Computed values

SnSiGe2 (Pm), neutral Si self-interstitial (Si_{i}), 24-atom cell, from the pure elements
functional: PW91
remark: doubtful: it includes the strain energy of another functional's geometry
defect formation energy: 2.8 eV